crystal & system & method & remark & result \\
\hline
bare (0001)-oriented Ru & band of the C-H stretch of CH3 bonded to N (mixed with the antisymmetric C-H stretch of CH3 bonded to N; the 3rd highest in wavenumber of 7 such; one mode per cell) at the reacting site after the step Ta(NMe2)5 → Ta(NMe2)4* + NMe2*, lateral cell size 1.0 nm² & r2SCAN+rVV10 & such values missed their lab check in r2SCAN+rVV10; the product may have lower forms & harmonic frequency ω 3021 cm⁻¹; anharmonic frequency (Morse estimate) 2882 cm⁻¹ \\
cubic In₂O₃ & Co substituting for In, In site of S₆ symmetry, charge state +1, 1 unpaired electrons, carrier scattering excluded, 1×10^20 cm^-3 defects & HSE06 (partly with r2SCAN force constants) + T-matrix and Boltzmann transport & the same calculation in r2SCAN missed its lab check on dopants that give free carriers; leaves out scattering by the defect's spin or reorientation; the change in the bonds probably reaches beyond the atoms calculated & phonon thermal conductivity at 300 K with the defect's mass mismatch but unchanged force constants 12.5 W/mK \\
transition state of the gas-phase protolysis SiH3N(CH3)2 + (CH3)3CNH2 → SiH2(N(CH3)2)(NHC(CH3)3) + H2 & on the singlet surface & ωB97X-D3(BJ) & - & imaginary frequency magnitude 1447 cm⁻¹; d(Si–H) of the additional bond between the reactants 1.93 Å; Si-H MBO (additional reactant–reactant bond) 0.17; Hirshfeld charge of the first reactant fragment -0.16 e \\
aqueous conversion of [Sc(C3H2O4)2(H2O)2]⁻ (octahedral, singlet, ligand bound by 4 carboxyl O) to [Sc(C3H2O4)2(H2O)3]⁻ (pentagonal bipyramidal, singlet, ligand bound by 4 carboxyl O) & balanced by liquid water; ligand, in any protonation state: malonate & ωB97M-V/SMD//B3LYP-D4 with 12 explicit outer waters and a learned potential's vibrations & not checked against measurements; unsure by about 10 kJ/mol & standard ΔG at 25 °C 4.0 kJ mol⁻¹ \\